Calculated properties

[LDA] Zn3CuO4 [P-43m]: volume = 11.1 Å3/atom
[SevenNet-l3i5 (machine-learned potential)] NiPd2RuSi4 [Pm]: volume = 14.1 Å3/atom